DFT (r2SCAN) predicts that the Au-Si pair (Au_Si–Si_i) in diamond cubic Si (spin magnetic moments of 1 and 0 μB in charge states 0 and -1, respectively, metastable in charge state -1) (remark: it has rearranged away from the named sites; one charge is never the lowest (negative U); one charge would lose its carrier to a band; such values missed their lab check) has a lattice relaxation energy in charge state 0, starting from the relaxed structure of charge state -1 of 0.01 eV, a Huang-Rhys parameter for charge state 0, from the relaxed geometry of charge state -1 of 0.20, an effective mode energy in charge state 0, one-dimensional 0/-1 configuration coordinate of 33 meV, a lattice relaxation energy in charge state -1, starting from the relaxed structure of charge state 0 of 0.01 eV, a Huang-Rhys parameter for charge state -1, from the relaxed geometry of charge state 0 of 0.20 and an effective mode energy in charge state -1, one-dimensional 0/-1 configuration coordinate of 33 meV.

r²SCAN+rVV10//PBE0-D3(BJ) gives the gas-phase reaction CH2CHNCCH2 → CH2CNH + C2H2 (remark: the same calculation in ωB97M-V missed its lab check on main-group barriers) an enthalpy of activation at 298 K for a single step of 335.3 kJ/mol.